crystal	symmetry	functional	permittivity at 633 nm (ε1)	permittivity at 633 nm (ε2)
Y3Mg2Ga	P-3m1	r²SCAN	1.4	20
monoclinic C4Nb5Zr	C2/m	r²SCAN	3.6	21
Y7Ir2Te2	Imm2	r²SCAN	1.1	12
cubic CuInNiY	F-43m	r²SCAN	-8.4	12
rhombohedral Rh4ZnZr3	R-3m	r²SCAN	5.2	13
orthorhombic AgPdPtSc	Pmmm	r²SCAN	6.9	37
hexagonal C2Cr3Ge	P63/mmc	r²SCAN	2.2	21
tetragonal BaPtZr	P4/nmm	r²SCAN	-0.19	12
tetragonal Ac4P5Th	I4/m	r2SCAN+rVV10	9.3	6.3
CaScNi2As2	P63/mmc	r²SCAN	8.8	13
orthorhombic CuGa5	Cmmm	r²SCAN	-36	28
orthorhombic MgNiSi2	Cmcm	r²SCAN	1.6	33